{"formula": "gas-phase oxidative addition Cu(hfac) + NH3 → CuH(hfac)(NH2)", "case": "hfac: hexafluoroacetylacetonate", "xc": "PW6B95-D3(BJ)//ωB97X-D3(BJ)", "remark": "the same calculation in ωB97M-V missed its lab check on transition metals' reaction enthalpies; a species has a lower, rearranged form; a species is a high-lying triplet, not what would really form", "ΔrH(298 K) [kJ/mol]": 209.5}
{"formula": "clean Pt(111)", "case": "ordered monolayer of the amine C18H39N (R-NH2 → RNH2*, R = octadecyl), packing density 3.75 molecules/nm², 1 per supercell", "xc": "BEEF-vdW on rev-vdW-DF2 geometries", "remark": "this kind of calculation missed its lab check; such changes were mostly too negative", "coating-induced work function change [eV]": -3.09}
{"formula": "bcc Mo Σ9 (221)[1-10] symmetric tilt grain boundary, O diffusion", "xc": "GGA-PBEsol", "remark": "the same calculation in r2SCAN missed its lab check", "solute segregation energy from the preferred site in bulk molybdenum (negative for binding) [eV]": -2.80}
{"formula": "wurtzite-structure AlN containing 4.17 at.% strontium and 4.17 at.% germanium relative to total cations", "case": "zero stress, one Al44Sr2Ge2N48 SQS supercell, best unconstrained minimum-energy path found for switching 48 f.u.", "xc": "r²SCAN", "remark": "not checked against measurements", "polarisation switching barrier [meV per formula unit]": 83.5}
{"formula": "CH2C(O)O + O → CHC(O)O + OH reaction with all species adsorbed on Ir(100)", "xc": "rev-vdW-DF2", "remark": "not checked against measurements", "reaction energy E_rxn, non-interacting separate adsorbates [eV]": -0.24}
{"formula": "polar o-Hf0.5Zr0.5O2 with 6.25% of the cations replaced by Sn", "case": "(111) layer under equibiaxial strain of 0%, one Hf15Zr15Sn2O64 special quasi-random cell, domain-wall-free switching with interchange of spacer and polar sublayers", "xc": "r²SCAN", "remark": "not checked against measurements; another path to the same state is lower", "polarisation switching barrier [meV per formula unit]": 50.7}
{"formula": "antipolar orthorhombic (Pbca) Hf0.5Zr0.5O2 doped with 12.5 cat.% Eu, charge-compensated by oxygen vacancies on 3.12% of the O sites", "case": "zero pressure, one Hf14Zr14Eu4O62 SQS", "xc": "r2SCAN+rVV10", "effective coordination number of oxygen": 3.3, "average bond length of O [Å]": 2.147}
{"formula": "(101)-oriented alpha-cristobalite SiO2 with a silanol number of 4.9 OH/nm2 (all single silanols)", "case": "reaction Ge-O-H* + LaCp3 → Ge-O-La(C5H5)2* + CpH (next cycle's ligand exchange; following O-H* + GeCl4 → O-GeCl3* + HCl and then O-GeCl3* + H2O → O-GeCl2(OH)* + HCl and then O-GeCl2(OH)* + H2O → O-GeCl(OH)2* + HCl and then O-GeCl(OH)2* + H2O → O-Ge(OH)3* + HCl; the grafted Ge is bonded to one O of the surface), cell area 1.63 nm²", "xc": "transition-state theory on HSE06-D3(BJ)//r2SCAN+rVV10 with a ωB97M-V cluster correction", "remark": "r2SCAN+rVV10 missed its lab check on barriers; the products lie above the transition state", "decadic logarithm of the unimolecular rate constant (s⁻¹) for reaction of the adsorbed complex at 100 °C": 3.3, "decadic logarithm of the unimolecular rate constant (s⁻¹) for reaction of the adsorbed complex at 200 °C": 5.4, "decadic logarithm of the unimolecular rate constant (s⁻¹) for reaction of the adsorbed complex at 300 °C": 6.7, "decadic logarithm of the unimolecular rate constant (s⁻¹) for reaction of the adsorbed complex at 400 °C": 7.7}